Computed values

[r2SCAN] TiCo2As (space group #225): largest local moment = 1.36 μB, magnetization = 0.65 T, magnitude of the spin polarization at the Fermi level = 36 %, energy of the lowest non-ferromagnetic order relative to the ferromagnetic state = 17 meV per magnetic atom
[PBE] Na4WO5 (space group P-1): mass per unit volume = 4.74 g/cm³, E_hull (compound itself excluded from the hull) = -98 meV/atom, cohesive energy of the solid = 4.81 eV/atom
[HSE06] ZnTaO3F (space group #38): calculated band-gap energy = 4.66 eV
[r2SCAN+rVV10] KNb3O4N2 (space group #38): ΔHf = -1.86 eV/atom
[r2SCAN+rVV10] Tl2TeBr6 (space group #225): mass per unit volume = 5.78 g/cm³, E_hull (compound itself excluded from the hull) = 16 meV/atom, cohesive energy of the solid = 2.46 eV/atom
[PBE] low-temperature Na2Ti3Cl8: magnetic moment per atom = 0.00 Bohr magnetons per atom
[HSE06] CsKSe (space group P-62m): calculated Eg^dir = 2.67 eV
[r2SCAN] BaMoAl4Ge2 (space group P4/mmm): shear modulus G = 40 GPa, Young modulus = 100 GPa
[r2SCAN] LiLuOF2 (space group #29): ΔHf = -3.73 eV/atom
[r2SCAN] LuMgBC2 (space group #8): ΔHf = -0.24 eV/atom
[r2SCAN+U] Ba2CoFe2O7 (space group P-421m): largest local moment = 3.58 μB, magnetization = 0.30 T, energy of the lowest non-ferromagnetic order relative to the ferromagnetic state = -274 meV per magnetic atom
[r2SCAN] Li2MnOS (space group #139): ΔHf = -1.65 eV/atom
[r2SCAN] Sr2NbMoO6 (space group P4/mcc): mass per unit volume = 5.90 g/cm³, E_hull (compound itself excluded from the hull) = 5 meV/atom, cohesive energy of the solid = 6.18 eV/atom
[PBE] EuIr4Si3 (space group P4/mmm): volume per atom = 16.4 A^3/atom
[r2SCAN] Hf3Nb2Ga3Si (space group #193): mass per unit volume = 10.09 g/cm³, cohesive energy of the solid = 5.60 eV/atom, N(EF) = 0.56 per eV per atom
[PBE] Cd2PCl2 (space group #14): mass per unit volume = 4.30 g/cm³, E_hull (compound itself excluded from the hull) = 15 meV/atom, cohesive energy of the solid = 2.31 eV/atom
[a learned potential, which relaxed it where DFT didn't] Ag2VO4 (space group #227): MLIP-optimized volume = 12.59 A^3/atom, energy of formation from structural optimisation using only a machine-learning force field = -1.153 eV/atom, energy above the hull after geometry optimization with a machine-learning force field alone = 126 meV/atom
[r2SCAN] CsNbTe3 (space group #186): mass per unit volume = 5.38 g/cm³, cohesive energy of the solid = 3.56 eV/atom, N(EF) = 0.22 per eV per atom
[r2SCAN+rVV10] Rb2NaAu3Bi2 (space group #10): magnetic moment per atom = 0.00 Bohr magnetons per atom
[r2SCAN+rVV10] ZnMnNCl (space group #156): ΔHf = -0.68 eV/atom
[r2SCAN] LuIrIn5 (space group #123): ΔHf = -0.41 eV/atom
[r2SCAN+rVV10] TaBr4F (space group #87): volume per atom = 28.1 A^3/atom
[PBE] Yb2ScTaO6 (space group #14): volume per atom = 12.5 A^3/atom
[r2SCAN+rVV10] SrMnSb2 (space group Imm2): volume per atom = 28.0 A^3/atom